First-principles data

r²SCAN run on CaYGe₂ (space group Amm2, #38) finished: energy of formation = -0.82 eV per atom